Task: estimate the LDA result for K1 S1 Tl1 (P3m1, no. 156).
Answer: CBM effective mass 0.25 m₀

Q: What does PBEsol+U+SOC give for Cd2MnS3 (P63mc) (remark: not the ground state)?
A: The CBM effective mass is 0.13 m₀.

Task: estimate the mBEEF result for Cu1 Ge1 N1 O1 (Pmc2_1, no. 26).
Answer: CBM effective mass 0.49 m₀

Q: What does r2SCAN give for Ca1 Li2 P2 Sr1 (P-3m1, no. 164)?
A: The CBM effective mass is 0.49 m₀.

Task: estimate the r2SCAN result for B2 O5 Pb1 S1 Zr1 (P1, no. 1).
Answer: CBM effective mass 1.47 m₀

Task: estimate the PBEsol result for Ca1 La2 O6 Zr1 (R3, no. 146).
Answer: CBM effective mass 1.04 m₀

Q: What does HSE06 give for Au2 Hg1 S4 Si1 (I-42m, no. 121)?
A: The CBM effective mass is 0.13 m₀.

Task: estimate the LDA result for Br4 Ca1 Pb3 Te2 (Pm, no. 6).
Answer: CBM effective mass 0.37 m₀

Task: estimate the PBEsol result for Cs3 K3 S2 Se3 Te1 (R3, no. 146).
Answer: CBM effective mass 0.41 m₀

Q: What does r2SCAN give for aluminum niobate (F-43m, no. 216)?
A: The CBM effective mass is 2.38 m₀.

Q: What does TASK give for O6 Pd1 Y2 Zn1 (R-3, no. 148)?
A: The CBM effective mass is 2.33 m₀.

Q: What does LDA give for Cl8 Ge1 Si3 (Pm, no. 6)?
A: The CBM effective mass is 0.39 m₀.